First-principles data

Hf3TiO8 (space group P-4m2) by SCAN => calculated E_gap 2.7 eV